Calculated properties

1. clean (110) facet of W, reaction WF6 → WF5* + F* at a full inhibitor layer of acetylacetone (enol) (bound by Hacac → C5H7O2* + ½ H2; 2.7 per nm²), A = 1.48 nm², P = 10 Pa: transition-state theory on r2SCAN+rVV10 (remark: not checked against measurements; the adsorbed precursor is ionized, so this holds only at about one per cell; the inhibitors move aside, over an unknown barrier; the product can fall back, so it assumes a further step that takes 1 s; the top may be a constrained point on the way into the layer; with estimated vibrations) log10 of net reaction events per site per second at 250 °C, disregarding competing reactions -15.2, log10 of net reaction events per site per second at 400 °C, disregarding competing reactions -14.7, log10 of net reaction events per site per second at 550 °C, disregarding competing reactions -14.3
2. amorphous SiO2 with a surface F density of 4.1 nm⁻², reaction F* + MoOCl4 → MoOFCl4* (bound by one of its O in the place of that F), A = 1.45 nm², P = 10 Pa: transition-state theory on rev-vdW-DF2//r2SCAN+rVV10 (remark: this method missed its lab check on sticking probabilities; one patch of a glass that a learned potential made; the product can fall back, so it assumes a further step that takes 1 s; the slab has a lower form; with estimated vibrations) log10 of net reaction events per site per second at 150 °C, disregarding competing reactions -16.2, log10 of net reaction events per site per second at 250 °C, disregarding competing reactions -15.8, log10 of net reaction events per site per second at 350 °C, disregarding competing reactions -15.5, log10 of net reaction events per site per second at 450 °C, disregarding competing reactions -15.3
3. pristine TiN(100), reaction Mo(CO)6 → Mo(CO)5* + CO* at a full inhibitor layer of ethanol (bound by EtOH → C2H5O* + ½ H2; 6.7 per nm²), less one molecule per cell,, A = 1.78 nm², P = 10 Pa: transition-state theory on optB88-vdW//r2SCAN+rVV10 (remark: not checked against measurements; a product has no bond to the surface, and might desorb; the product can fall back, so it assumes a further step that takes 1 s; with estimated vibrations) log10 of net reaction events per site per second at 150 °C, disregarding competing reactions -20.0, log10 of net reaction events per site per second at 250 °C, disregarding competing reactions -19.2, log10 of net reaction events per site per second at 350 °C, disregarding competing reactions -18.6
4. amorphous HfO2 with 6.7 OH per nm², reaction O-H* + Hf(MeCp)2Me2 → O-Hf(MeCp)Me2* + MeCpH (Hf(MeCp)2Me2 = dimethylbis(methylcyclopentadienyl)hafnium) at a full inhibitor layer of acetylacetone (enol) (bound by Hacac + OH* → C5H7O2* + H2O; 3.3 per nm²), 1.19 nm² cell, gas at 10 Pa: transition-state theory on ωB97M-V//r2SCAN+rVV10 (remark: not checked against measurements; from a constrained structure, not a true saddle; one patch of a glass that a learned potential made; the final products' energy is unknown; with estimated vibrations) log10 of net reaction events per site per second at 150 °C, disregarding competing reactions -51.5, log10 of net reaction events per site per second at 250 °C, disregarding competing reactions -42.2, log10 of net reaction events per site per second at 350 °C, disregarding competing reactions -35.8
5. clean (0001) facet of Ru, reaction Hf(NMe2)4 → Hf(NMe2)3* + NMe2* (Hf(NMe2)4 = tetrakis(dimethylamido)hafnium) at a full inhibitor layer of CF3C2H4SH (bound by CF3C2H4SH → C3H4SF3* + ½ H2; 5.7 per nm²), less one molecule per cell,, A = 1.57 nm², P = 10 Pa: transition-state theory on r2SCAN+rVV10 (remark: not checked against measurements; a surface atom is drawn up, over an unknown barrier; from a constrained structure, not a true saddle; the final products' energy is unknown; the reference layer relaxed to a lower form; with estimated vibrations) log10 of net reaction events per site per second at 150 °C, disregarding competing reactions -71.8, log10 of net reaction events per site per second at 250 °C, disregarding competing reactions -59.4, log10 of net reaction events per site per second at 350 °C, disregarding competing reactions -50.9
6. clean (110) facet of Cu, reaction RuO4 → RuO3* + O*, A = 1.08 nm², P = 10 Pa: transition-state theory on optB88-vdW//r2SCAN+rVV10 (remark: r2SCAN+rVV10 missed its lab check on sticking probabilities; the product can fall back, so it assumes a further step that takes 1 s) log10 of net reaction events per site per second at 150 °C, disregarding competing reactions 3.3, log10 of net reaction events per site per second at 250 °C, disregarding competing reactions 2.7, log10 of net reaction events per site per second at 350 °C, disregarding competing reactions 2.3, log10 of net reaction events per site per second at 450 °C, disregarding competing reactions 2.0
7. clean (110) facet of Mo, reaction [C8H17S]* + MoO2Cl2 → Cl* + [C8H17S]MoO2Cl at a full inhibitor layer of 1-octanethiol (bound by OctSH → C8H17S* + ½ H2; 5.9 per nm²), less one molecule per cell,, A = 1.54 nm², P = 10 Pa: transition-state theory on optB88-vdW//r2SCAN+rVV10 (remark: not checked against measurements; from a constrained structure, not a true saddle; the reference layer relaxed to a lower form; the top may be a constrained point on the way into the layer; with estimated vibrations) log10 of net reaction events per site per second at 250 °C, disregarding competing reactions -14.9, log10 of net reaction events per site per second at 400 °C, disregarding competing reactions -10.2, log10 of net reaction events per site per second at 550 °C, disregarding competing reactions -7.3